Calculated properties

Formula; Space group; Case; Functional; Remark; Highest Γ-point phonon frequency [cm⁻¹]
trigonal ordered Ga₀.₅Al₀.₅Sb; P3m1, no. 156; -; LDA; without LO-TO splitting; 321
trigonal P₂PbSi; P3m1, no. 156; at 8 gigapascals; PBE+D3(BJ); without LO-TO splitting; 537